Q: What does HSE06+D3(BJ) give for an O vacancy near the interface of an amorphous Al₂O₃ layer on a WSe₂ monolayer (3.8 Å from interface 2 in a-Al₂O₃, coordinated by 3 Al) (remark: one site in one model; a metastable level; a nearby site is lower; a lower state of another sort isn't counted; this method missed its lab check)?
A: The Et − EV (+1/0, ML WSe₂) is 1.33 eV, the depth of the (+1/0) trap level below the conduction band edge of monolayer WSe₂ is 0.41 eV, the defect level (+1/0) above EV of a-Al₂O₃ is 3.61 eV and the E_CBM(a-Al₂O₃) − ε(+1/0) is 1.83 eV.

Q: What does HISS give for an N vacancy with added F near the interface of h-BN on monolayer WSe₂ (1.9 Å into the h-BN from interface 1) (remark: one site in one model; includes a wider rearrangement of the stack; its depth differs with its charge; the same calculation in HSE06 missed its lab check)?
A: The Et − EV (+2/0, ML WSe₂) is 0.15 eV.